Computed values

When Mg1 Pb1 Se1 Te1 [P-1, triclinic] is calculated with PBEsol, the electron effective mass is 0.25 mₑ. We ran rVV10 on the neutral point defect Ru_Se (site 1 of 4) in Ru1 Se8 Ta3 [Cm, monoclinic] (24-atom cell) (remark: doubtful: it relaxed to a cell whose proportions differ from the given one's by over 8%) and found that its DOS near EF (about ±0.4 eV) is 0.612 states/eV per atom. When C2 Cu3 Ga1 La2 Os4 [I4mm, tetragonal] is calculated with PBEsol, the polycrystalline shear wave velocity is 2.739 km/s and the Debye temperature derived from elastic moduli is 367.1 K. We ran v2-sregTM on the (11-20) surface of Sr2MgZn [R3m] (7.1 Å film) and found that its DOS near EF (about ±0.2 eV) is 0.964 states/eV per atom.